Re segregated at the Σ9 (114)[1-10] symmetric tilt grain boundary in bcc Mo, 0.84 nm² per solute atom / PBEsol (remark: only its sign in r2SCAN was checked against measurements) / Rice-Wang change in the work of separation per solute atom (negative if embrittling) (solute at its most stable site on either fracture surface): 0.42 eV
amorphous In-Ga-Zn-O (In:Ga:Zn = 3:1:2), Zn atom (bonded to 5 O; 3.46 Å from the defect) at an O vacancy holding one H (charge +1; as H on metal; the missing O was bonded to 3 In; nearest metals In at 2.1 Å, In at 2.2 Å, In at 2.6 Å, Zn at 3.3 Å and Zn at 3.5 Å) / r²SCAN (remark: such values missed their lab check; a learned potential made the glass) / quadrupole coupling C_Q of ⁶⁷Zn: 6.5 MHz / field-gradient asymmetry η: 0.20
CH$_{3}$CHOH(ads) on Cu(111) / RPBE//rev-vdW-DF2 (remark: the same calculation in rev-vdW-DF2 missed its lab check) / formation energy (against CH4(g), H2O(g) and H2(g)): 3.32 eV
amorphous InGaZnO$_{4}$ with a low mass density of 5.53 g cm⁻³, In atom (with a share of the trapped electrons; neighbours O at 2.17, 2.22, 2.23 and 2.27 Å; nearest metal Ga at 2.73 Å; 1.53 Å from the defect) at an O vacancy (charge 0; the missing O was bonded to 2 In and 1 Ga; nearest metals In at 1.5 Å, Ga at 1.7 Å, In at 2.5 Å, Zn at 3.2 Å and In at 3.5 Å) / HSE06 ΔSCF on r2SCAN geometries (remark: not checked against measurements; a learned potential made the glass) / core-level In 3d binding-energy shift (relative to its element's mean in the defect-free film): -0.25 eV
planar-constrained hexagonal h-GaN with 8.33% of the cations replaced by Gd, ε$_{xx}$ = ε$_{yy}$ = 0% referred to the wurtzite phase's (0001) plane, one SQS realization, Ga$_{44}$Gd$_{4}$N$_{48}$ / r2SCAN+rVV10 (remark: not checked against measurements) / energy relative to the wurtzite film: 513.3 meV per formula unit
t-Hf$_{0.5}$Zr$_{0.5}$O$_{2}$ (110) slab in vacuum (P42/nmc, 6 cation layers), hkl for a 3.6 × 3.6 × 5.2 Å cell, Hf/Zr planes alternating, 1 × (O → 2 F) per face per 26 Å² / r2SCAN+rVV10 (remark: not checked against measurements; it may have no barrier to the lower form; only metastable; the k-mesh can miss a band edge) / ionisation energy (face with the higher vacuum level): 8.27 eV / ionisation energy (face with the lower vacuum level): 8.20 eV / electron affinity (face with the higher vacuum level): 3.94 eV / electron affinity (face with the lower vacuum level): 3.88 eV / computed band gap (counting any surface states): 4.32 eV
initially bare amorphous HfO2, after adsorbing 7.5 HCl per nm², removal of one surface atom as H2O(g), 1.20 nm² cell / HSE06//r2SCAN+rVV10 (remark: not checked against measurements; a rebuilt layer, which a real surface needn't reach; an upper bound; one patch of a glass that a learned potential made) / removal energy (at the easiest site found, with any ligands taken from the surface): 0.39 eV
ferroelectric o-phase (Pca21) Hf$_{0.5}$Zr$_{0.5}$O$_{2}$ (001) layer between two grounded W (110) contacts, 8 cation planes thick, ordered alloy, bcc W strained to fit the film, abrupt single-domain model, polarization counted from cubic fluorite, with Ti in place of all the outermost cations at its top interface / PBEsol with a finer k-mesh on r2SCAN+rVV10 geometries (remark: not checked against measurements) / energy difference between the polarities (polarized up minus down): -0.54 J/m²
bare Ir(111) surface, C atom (bonded to 2 H, O and C; one of 4 alike) of intact adsorbed Si(OEt)4, 0.98 nm⁻² coverage / r2SCAN ΔSCF on r2SCAN+rVV10 geometries (remark: its lab check passed, but had no case like this) / core-level C 1s binding energy (from the Fermi level, calibrated to one measured line): 286.11 eV
reaction Cu(acac)2(g) + 4 Al(CH3)3(g) → CuAl2(s) + 2 Al(acac)(CH3)2(g) + 8/3 CH3CCH(g) + 20/3 H2(g), acac: acetylacetonate / ωB97M(2) with measured sublimation enthalpies and rev-vdW-DF2's formation energy of the solid (remark: the same calculation in ωB97M-V missed its lab check) / reaction enthalpy at 298 K: 1.41 eV
wurtzite-structure GaN containing 8.33 at.% calcium and 8.33 at.% hafnium relative to total cations, (0001) growth plane, +2% biaxial strain, disorder represented by a single quasi-random Ga$_{40}$Ca$_{4}$Hf$_{4}$N$_{48}$ supercell / r2SCAN+rVV10 (remark: not checked against measurements) / lattice constant a: 3.328 Å / lattice constant c: 5.147 Å
Cl at the Ir(111)/TaN(0001) coincidence interface with Ta-terminated WC-type TaN, substitutional solute on the Ir sublattice at 0.7 Å from the interfacial plane, 1.02 nm² per solute, 16:13 supercell matching, rotation 13.9°, in-plane strain in TaN of 2.7% and 2.7% / r²SCAN (remark: not checked against measurements; an idealized interface, with no sites tried inside the TaN) / segregation energy from a substitutional site in bulk Ir (negative if bound): -0.94 eV
bare Ru(0001), reaction [C5H9O2]* + Ru(tmm)(CO)3 → [C5H9O2]Ru(tmm)(CO)2* + CO (Ru(tmm)(CO)3 = tricarbonyl(trimethylenemethane)ruthenium) at a full inhibitor layer of pivalic acid (bound by tBuCOOH → C5H9O2* + ½ H2; 3.8 per nm²), 1.57 nm² cell / optB88-vdW//r2SCAN+rVV10 (remark: not checked against measurements; from a constrained structure, not a true saddle) / transition-state energy (relative to the separated reactants): 2.84 eV / activation barrier (from the adsorbed state): 3.61 eV
gas-phase reaction InH2(NEtMe) → InH2 + NEtMe / PBE0-D3(BJ) (remark: not checked against measurements) / bond dissociation enthalpy at 298 K: 251.2 kJ/mol / reaction entropy at 298 K and 1 bar: 178 J/(mol K)
gas-phase reaction W(CO)5(NMe3) → W(CO)4(NMe3) + CO / PBE0-D3(BJ) / W-C distance to the leaving ligand in the reactant: 2.034 Å / total Wiberg-Mayer bond order to the leaving ligand: 0.87 / relaxed force constant of the bond that breaks: 246 N/m / Bader charge on the leaving ligand in the reactant: -0.32 e / electronic dissociation energy to unrelaxed fragments: 222 kJ/mol
gas-phase dissociative electron attachment e⁻ + Al(allyl)Me2 → Al(allyl)Me + CH3⁻ / B2GP-PLYP-D3(BJ)//ωB97X-D3(BJ) (remark: not checked against measurements) / thermochemical threshold energy at 0 K: 3.41 eV
alpha-quartz silicon dioxide in P3$_{2}$21, substitutional Ga impurity at the Si site paired with a H interstitial, charge 0, C1 symmetry, local vibrational mode: the only one, mainly a stretch of O-H / HSE06 at r2SCAN's lattice / harmonic wavenumber: 3589 cm-1
isolated neutral Be–Ca diatomic system, lowest state found, referenced to the free atoms / scalar-relativistic PBE0 (remark: not checked against measurements) / interaction energy (0.7 Å apart): 100.8 eV / interaction energy (0.8 Å apart): 65.68 eV / interaction energy (0.9 Å apart): 42.54 eV / interaction energy (1 Å apart): 27.85 eV / interaction energy (1.1 Å apart): 18.73 eV / interaction energy (1.2 Å apart): 13.10 eV
Si-doped antipolar o-ZrO$_{2}$ (Pbca) with Si on 3.12% of cation sites and 1.56% of O sites vacant without charge compensation, fully relaxed, single Zr$_{31}$SiO$_{63}$ SQS / r2SCAN+rVV10 / volume per cation site: 33.70 Å³
diamond-cubic Ge in Fd-3m, Br on Ge's site / DD-RSH-CAM (remark: a further charge may be stable; this method missed its lab check) / highest stable charge: 1 e
gaseous Ru(Me-amd)(CO), name: carbonyl(N,N'-dimethylacetamidinato)ruthenium / binary-encounter-Bethe (BEB) theory on Hartree-Fock orbitals with an ωB97M-V threshold (remark: not checked against measurements; Hartree-Fock's electronic state may differ from DFT's) / peak total electron-impact ionization cross section: 22.8 Å² / electron energy at the peak of the ionization cross section: 79 eV
non-crystalline Ta$_{2}$O$_{5}$ with 4.7 surface OH groups per square nanometer, reaction Mo(PhEt)2 → Mo(PhEt)* + PhEt (Mo(PhEt)2 = bis(ethylbenzene)molybdenum), surface cell area 1.27 nm² / HSE06-D3(BJ)//r2SCAN+rVV10 (remark: r2SCAN+rVV10 missed its lab check on barriers; a lower path may exist; crowded by its periodic images; from a constrained structure, not a true saddle; one patch of a glass that a learned potential made; the slab has a lower form) / activation barrier (from the adsorbed state): 2.87 eV
Hf$_{0.5}$Zr$_{0.5}$O$_{2}$:La (Pca2₁, 12.5% cation-site substitution, 3.12% of O sites vacant for charge balance), (001) growth plane, 0% biaxial strain, disorder represented by a single quasi-random Hf$_{14}$Zr$_{14}$La$_{4}$O$_{62}$ supercell / PBEsol (remark: not checked against measurements) / mean static permittivity (at fixed strain): 28.3 / static permittivity normal to the film (at fixed strain): 32.8 / mean optical permittivity: 5.22 / static permittivity along the long axis a (at fixed strain): 24.2 / static permittivity along b (at fixed strain): 27.8 / static permittivity along the polar axis c (at fixed strain): 32.8
gas-phase reaction e + OsBr$_{4}$ → OsBr$_{3}$ + Br⁺ + 2e / ωB97M-V//ωB97X-D3(BJ) (remark: not checked against measurements; a ground state's spin is unsure) / thermochemical threshold energy at 0 K: 14.08 eV
hydroxylated α-Al$_{2}$O$_{3}$(0001) slab bearing 15.3 bridging OH per square nanometer of surface, band of the O-H stretch of hydrogen-bonded OH bonded to two Al (the lower in wavenumber of 2 such; one mode per cell) at the reacting site after the step O-H* + Hf(OMe)4 → O-Hf(OMe)3* + MeOH, 1.4 nm² surface cell / PBEsol (remark: not checked against measurements; the product may have lower forms; rough, from few k-points) / infrared intensity (per cell, summed over both in-plane directions): 510 km/mol
anatase TiO$_{2}$ supercell of 8 formula units with 2 P substituting for Ti and 2 N for O, lowest in energy of the arrangements tried, relaxed to σ$_{ij}$ = 0, P21 space group, ideal anatase frame with a ≤ b, one domain, fixed-strain response at 0 K / r2SCAN+rVV10 with PBEsol's Born charges and ε∞ (remark: this method missed its lab check) / mean static permittivity: 23.4 / static permittivity along a: 27.2 / static permittivity along b: 27.2 / static permittivity along c: 15.8
amorphous In-Ga-Zn-O (In:Ga:Zn = 1:1:2), O atom (bonded to 2 Ga and 1 Zn; 2.77 Å from the defect) at interstitial H (charge -1; as H on metal; nearest metals Zn at 1.6 Å, Zn at 1.9 Å, Zn at 2.6 Å, Ga at 2.8 Å and Zn at 3.2 Å) / r²SCAN (remark: not checked against measurements; a learned potential made the glass; usually not the lowest form at this charge; without the cell's charged background, about 0.2 eV higher per unit of positive charge; with the core hole its sign may differ) / initial-state O 1s binding-energy shift (relative to its element's mean in the defect-free film): -0.30 eV / initial-state O 1s binding-energy shift (relative to the same atom without the defect): -0.06 eV
beta-silicon nitride, substitutional Hg impurity at the Si site, overall spin moment 1 μB when the defect charge is -3, 0 μB when it is -4 / HSE06 (remark: it has rearranged away from the named sites; one charge is never the lowest (negative U); an unsure charge correction; such values missed their lab check) / emission width at 0 K (hole capture at charge -4): 0.47 eV
bare Ta(110) surface, C atom (bonded to 3 H and O) of intact adsorbed MeOH, 0.81 nm⁻² coverage / r2SCAN ΔSCF on r2SCAN+rVV10 geometries (remark: at best metastable, as a reacted form is lower) / core-level C 1s binding energy (from the Fermi level, calibrated to one measured line): 286.52 eV
amorphous In-Ga oxide (In:Ga = 2:1), O atom (bonded to 3 In; 2.61 Å from the defect) at an O vacancy holding two H (charge 0; as two H on metals; the missing O was bonded to 3 In and 1 Ga; nearest metals Ga at 1.9 Å, In at 2.2 Å, In at 2.3 Å, In at 2.5 Å and In at 3.4 Å) / LAK on r2SCAN geometries (remark: such values missed their lab check; a learned potential made the glass) / quadrupole coupling C_Q of ¹⁷O: 4.39 MHz
Si(100)-(2×1), with one H on each dimer atom, SiCl4 adsorbed, 1.18 nm² cell, gas at 10 Pa / transition-state theory on r2SCAN+rVV10 (remark: not checked against measurements) / log10 of the equilibrium fractional coverage by the intact molecule, ignoring reactions (250 °C): -9.6
the 180° domain wall on (10-10) in wurtzite Al0.833Mg0.083Si0.083N, the zigzag inversion boundary IDB*, one random arrangement of 216 sites / r2SCAN+rVV10 / mean bond length of Al (inside a domain): 1.892 Å / mean bond length of Mg (inside a domain): 2.026 Å / mean bond length of Si (inside a domain): 1.782 Å / mean bond length of Al (at the wall): 1.885 Å / mean bond length of Mg (at the wall): 2.020 Å / mean bond length of Si (at the wall): 1.780 Å